(010)-oriented β-Ga2O3 with a hydroxylated surface (terminal OH: 5.8 × 10¹⁴ cm⁻², bridging OH: 5.8 × 10¹⁴ cm⁻²), Mo atom (bonded to 6 F, and to O of the surface) of intact adsorbed MoF6, coverage 0.73 per nm²; r²SCAN+rVV10 (remark: at best metastable, as a reacted form is lower; a bond of the surface opens); minimum Mo–F bond length: 1.83 Å; maximum bond distance r_max(Mo–F): 2.10 Å; distance from adsorbate Mo to the bonded surface O atom: 1.81 Å; height above the topmost non-hydrogen atom of the adsorbate-free surface: 0.1 Å
(0001)-oriented hexagonal La2O3 with a hydroxylated surface carrying 10.0 OH sites per nm², Mo atom (bonded to 6 F, and to O of the surface) of intact adsorbed MoF6, coverage 0.83 per nm²; r²SCAN+rVV10 (remark: one of several forms of this termination; the surface is metastable, as it has a lower form; a bond of the surface opens); minimum Mo–F bond length: 1.88 Å; maximum bond distance r_max(Mo–F): 2.06 Å; distance from adsorbate Mo to the bonded surface O atom: 1.76 Å; height above the topmost non-hydrogen atom of the adsorbate-free surface: 1.3 Å